First-principles data

RPBE//r2SCAN+rVV10 run on GaAs(110), with one OH on each top Ga and one H on each top As, etch step *Ga + *AsH2 + HCl(g) → *Ga-Cl + AsH3(g) (HCl turning AsH2 into AsH3; once the site has reacted with 1 HCl), 1.35 nm² cell (remark: not checked against measurements; a barrierless path may exist; a higher saddle may lie on the way; a lower path may exist; a surface atom is also pulled from its site; the saddle covers only a later part of the step; the saddle covers only part of the step; the surface is metastable, as it has a lower form) finished: reverse barrier (from the adsorbed products) = 0.22 eV
rev-vdW-DF2 run on (0001) surface of β-Si3N4 bearing 6.0 NH2 and 6.0 NH per square nanometer, band of the O-C stretch of CH3 bonded to O (one mode per cell) at the reacting site after the step N-H* + Hf(MeCp)2Me(OMe) → N-Hf(MeCp)2(OMe)* + CH4, 1.5 nm² cell (remark: the product may have lower forms) finished: mean length of the stretching bonds = 1.404 Å
PBE0-D3(BJ) on r2SCAN+rVV10 geometries run on MgSiO3 (amorphous), reaction Si-O + NH3 → Si-NH2 + H-O of one molecule with one Si-O bond, at one 1.56 Å bond picked for a low transition state and for a low product, with the attacked Si bonded to 4 O, and the leaving O to 1 Si and 1 Mg at an angle of 135° to the bond (remark: a learned potential made the glass) finished: calculated gap of the cell at Γ (before the molecule comes) = 6.18 eV, calculated gap of the cell at Γ (with the molecule beside it, before it reacts) = 6.36 eV
dielectric-dependent range-separated hybrid r2SCAN run on lithium adatom on free-standing single-layer 1T-SnS2 (remark: depends on the cell's size; such values missed their lab check) finished: transition level above valence band (0/-1) = 3.12 eV, transition level below conduction band (0/-1) = 0.47 eV, transition level relative to the vacuum level (0/-1) = -4.91 eV